DFT results

1. ScZrPd6 in P4/mmm: HSE density of states within about 0.2 eV of the Fermi level 0.146 states/eV per atom
2. intermetallic RuPt2RhAl2 in P-4m2: optB86b-vdW density of states within about 0.2 eV of the Fermi level 1.112 states/eV per atom